BaSr<sub>2</sub>As<sub>6</sub> (space group Cmmm, orthorhombic) by r2SCAN+rVV10 → unscreened plasma frequency 3.96 eV, r.m.s. Fermi speed 7.29 ×10⁵ m/s, ρ·λ 24.2 ×10⁻¹⁶ Ω m², minimum plasma frequency 2.88 eV, ħω_p (max) 5.36 eV, ρλ along the most favorable axis 14.5 ×10⁻¹⁶ Ω m²
HfMn<sub>3</sub>P<sub>2</sub> (space group C2/m, monoclinic) by DFT (r2SCAN) → unscreened plasma frequency 2.08 eV, r.m.s. Fermi speed 2.22 ×10⁵ m/s, ρ·λ 28.1 ×10⁻¹⁶ Ω m², minimum plasma frequency 1.82 eV, ħω_p (max) 2.49 eV, ρλ along the most favorable axis 20.4 ×10⁻¹⁶ Ω m²
Cu<sub>5</sub>Au<sub>2</sub>Al<sub>2</sub> (space group C2/m, monoclinic) by DFT (r2SCAN) → unscreened plasma frequency 6.20 eV, r.m.s. Fermi speed 8.49 ×10⁵ m/s, ρ·λ 11.5 ×10⁻¹⁶ Ω m², minimum plasma frequency 5.15 eV, ħω_p (max) 6.99 eV, ρλ along the most favorable axis 9.19 ×10⁻¹⁶ Ω m²
SnTaTe<sub>2</sub> (space group P6<sub>3</sub>/mmc, hexagonal) by r2SCAN+rVV10 → unscreened plasma frequency 3.52 eV, r.m.s. Fermi speed 5.18 ×10⁵ m/s, ρ·λ 25.1 ×10⁻¹⁶ Ω m², minimum plasma frequency 1.96 eV, ħω_p (max) 4.08 eV, ρλ along the most favorable axis 20.1 ×10⁻¹⁶ Ω m²
MgZrRhGa (space group F-43m, cubic) by DFT (r2SCAN) → unscreened plasma frequency 3.77 eV, r.m.s. Fermi speed 4.07 ×10⁵ m/s, ρ·λ 15.2 ×10⁻¹⁶ Ω m²
Pt<sub>2</sub>AuIn<sub>2</sub> (space group P4/mbm, tetragonal) by DFT (r2SCAN) → unscreened plasma frequency 6.01 eV, r.m.s. Fermi speed 8.78 ×10⁵ m/s, ρ·λ 12.6 ×10⁻¹⁶ Ω m², minimum plasma frequency 5.74 eV, ħω_p (max) 6.53 eV, ρλ along the most favorable axis 10.5 ×10⁻¹⁶ Ω m²
TiCoRuGe (space group F-43m, cubic) by DFT (r2SCAN) → unscreened plasma frequency 2.88 eV, r.m.s. Fermi speed 3.50 ×10⁵ m/s, ρ·λ 21.6 ×10⁻¹⁶ Ω m²
ScZr<sub>4</sub>Se<sub>8</sub> (space group R-3m, rhombohedral) by DFT (r2SCAN) → unscreened plasma frequency 3.40 eV, r.m.s. Fermi speed 5.44 ×10⁵ m/s, ρ·λ 24.4 ×10⁻¹⁶ Ω m², minimum plasma frequency 2.27 eV, ħω_p (max) 3.84 eV, ρλ along the most favorable axis 19.0 ×10⁻¹⁶ Ω m²
MnPtAl (space group P6<sub>3</sub>/mmc, hexagonal) by DFT (r2SCAN) → unscreened plasma frequency 6.39 eV, r.m.s. Fermi speed 8.64 ×10⁵ m/s, ρ·λ 10.9 ×10⁻¹⁶ Ω m², minimum plasma frequency 6.27 eV, ħω_p (max) 6.62 eV, ρλ along the most favorable axis 9.60 ×10⁻¹⁶ Ω m²
La4Pt2O (space group I4/mmm) by DFT (r2SCAN) → unscreened plasma frequency 2.75 eV, r.m.s. Fermi speed 3.28 ×10⁵ m/s, ρ·λ 24.4 ×10⁻¹⁶ Ω m², minimum plasma frequency 1.49 eV, ħω_p (max) 3.20 eV, ρλ along the most favorable axis 18.9 ×10⁻¹⁶ Ω m²
Mg14InBi (space group P-6m2) by DFT (r2SCAN) → unscreened plasma frequency 4.69 eV, r.m.s. Fermi speed 7.58 ×10⁵ m/s, ρ·λ 17.9 ×10⁻¹⁶ Ω m², minimum plasma frequency 4.51 eV, ħω_p (max) 5.02 eV, ρλ along the most favorable axis 16.2 ×10⁻¹⁶ Ω m²
BaCa3Pd8 (space group P3m1) by DFT (r2SCAN) → unscreened plasma frequency 2.42 eV, r.m.s. Fermi speed 4.08 ×10⁵ m/s, ρ·λ 36.3 ×10⁻¹⁶ Ω m², minimum plasma frequency 1.85 eV, ħω_p (max) 2.66 eV, ρλ along the most favorable axis 30.9 ×10⁻¹⁶ Ω m²
Zn<sub>4</sub>Ga<sub>4</sub>Al (space group I4/mmm, tetragonal) by DFT (r2SCAN) → unscreened plasma frequency 10.54 eV, r.m.s. Fermi speed 15.1 ×10⁵ m/s, ρ·λ 6.98 ×10⁻¹⁶ Ω m², minimum plasma frequency 10.40 eV, ħω_p (max) 10.80 eV, ρλ along the most favorable axis 6.53 ×10⁻¹⁶ Ω m²
MgSi (space group P21/m) by DFT (r2SCAN) → unscreened plasma frequency 3.14 eV, r.m.s. Fermi speed 5.78 ×10⁵ m/s, ρ·λ 31.1 ×10⁻¹⁶ Ω m², minimum plasma frequency 2.19 eV, ħω_p (max) 3.62 eV, ρλ along the most favorable axis 23.2 ×10⁻¹⁶ Ω m²
Ba<sub>2</sub>SrPd<sub>2</sub> (space group P4/mbm, tetragonal) by DFT (r2SCAN) → unscreened plasma frequency 1.44 eV, r.m.s. Fermi speed 3.09 ×10⁵ m/s, ρ·λ 76.7 ×10⁻¹⁶ Ω m², minimum plasma frequency 1.29 eV, ħω_p (max) 1.51 eV, ρλ along the most favorable axis 70.8 ×10⁻¹⁶ Ω m²
Ti5AgSb3 (space group P63/mcm) by DFT (r2SCAN) → unscreened plasma frequency 1.98 eV, r.m.s. Fermi speed 2.19 ×10⁵ m/s, ρ·λ 30.2 ×10⁻¹⁶ Ω m², minimum plasma frequency 1.71 eV, ħω_p (max) 2.44 eV, ρλ along the most favorable axis 21.5 ×10⁻¹⁶ Ω m²
La<sub>2</sub>ZnSe (space group Cmcm, orthorhombic) by r2SCAN+rVV10 → unscreened plasma frequency 2.52 eV, r.m.s. Fermi speed 3.47 ×10⁵ m/s, ρ·λ 28.8 ×10⁻¹⁶ Ω m², minimum plasma frequency 0.65 eV, ħω_p (max) 3.15 eV, ρλ along the most favorable axis 19.3 ×10⁻¹⁶ Ω m²
Sc<sub>7</sub>Sn<sub>3</sub> (space group Immm, orthorhombic) by DFT (r2SCAN) → unscreened plasma frequency 2.20 eV, r.m.s. Fermi speed 2.47 ×10⁵ m/s, ρ·λ 27.7 ×10⁻¹⁶ Ω m², minimum plasma frequency 1.63 eV, ħω_p (max) 2.54 eV, ρλ along the most favorable axis 21.0 ×10⁻¹⁶ Ω m²
ScCrRh4In2 (space group P4/mmm) by DFT (r2SCAN) → unscreened plasma frequency 1.40 eV, r.m.s. Fermi speed 1.60 ×10⁵ m/s, ρ·λ 47.8 ×10⁻¹⁶ Ω m², minimum plasma frequency 1.35 eV, ħω_p (max) 1.43 eV, ρλ along the most favorable axis 44.0 ×10⁻¹⁶ Ω m²
Hf<sub>2</sub>Ni<sub>3</sub>Ga<sub>5</sub> (space group Cmc2<sub>1</sub>, orthorhombic) by DFT (r2SCAN) → unscreened plasma frequency 3.39 eV, r.m.s. Fermi speed 4.31 ×10⁵ m/s, ρ·λ 19.3 ×10⁻¹⁶ Ω m², minimum plasma frequency 1.75 eV, ħω_p (max) 5.08 eV, ρλ along the most favorable axis 9.05 ×10⁻¹⁶ Ω m²
CaCd<sub>4</sub> (space group Immm, orthorhombic) by DFT (r2SCAN) → unscreened plasma frequency 5.77 eV, r.m.s. Fermi speed 9.25 ×10⁵ m/s, ρ·λ 14.3 ×10⁻¹⁶ Ω m², minimum plasma frequency 4.75 eV, ħω_p (max) 6.23 eV, ρλ along the most favorable axis 11.7 ×10⁻¹⁶ Ω m²
Cu<sub>6</sub>GaSn (space group P-6m2, hexagonal) by DFT (r2SCAN) → unscreened plasma frequency 7.77 eV, r.m.s. Fermi speed 10.3 ×10⁵ m/s, ρ·λ 8.59 ×10⁻¹⁶ Ω m², minimum plasma frequency 7.60 eV, ħω_p (max) 8.10 eV, ρλ along the most favorable axis 8.05 ×10⁻¹⁶ Ω m²
La<sub>2</sub>CuAu<sub>3</sub>Al<sub>4</sub> (space group P-4m2, tetragonal) by DFT (r2SCAN) → unscreened plasma frequency 4.67 eV, r.m.s. Fermi speed 5.51 ×10⁵ m/s, ρ·λ 13.4 ×10⁻¹⁶ Ω m², minimum plasma frequency 3.46 eV, ħω_p (max) 5.17 eV, ρλ along the most favorable axis 11.1 ×10⁻¹⁶ Ω m²
RhIr5 (space group Cmmm) by DFT (r2SCAN) → unscreened plasma frequency 9.00 eV, r.m.s. Fermi speed 6.93 ×10⁵ m/s, ρ·λ 4.51 ×10⁻¹⁶ Ω m², minimum plasma frequency 8.50 eV, ħω_p (max) 9.47 eV, ρλ along the most favorable axis 4.19 ×10⁻¹⁶ Ω m²